First-principles data

| formula | space group | system | method | remark | result |
|---|---|---|---|---|---|
| Si (elemental silicon) | Fd-3m, #227 | V on Si's site at the 90° Shockley partial, Burgers vector 1/6⟨112⟩, line along ⟨110⟩, glide plane (111), core structure: glide set, with the double-period reconstruction, one defect per 15.4 Å of line | dielectric-dependent r²SCAN hybrid on r²SCAN geometries | the same calculation in r2SCAN missed its lab check | binding energy to the dislocation in charge state -1 (positive = attractive) 0.91 eV |
| SiC (carborundum) | P63mc, #186 | interstitial Si at the C core of the basal 90° Shockley partial, 4H polytype, Burgers vector 1/3⟨1-100⟩, line along ⟨11-20⟩, glide plane (0001), core structure: glide set, with the double-period reconstruction, one defect per 12.3 Å of line | r2SCAN | this method missed its lab check in Si | defect–dislocation binding energy at EF = EV + 0.48 eV, positive for attraction 4.83 eV; defect–dislocation binding energy at EF = EV + 2.4 eV, positive for attraction 7.36 eV |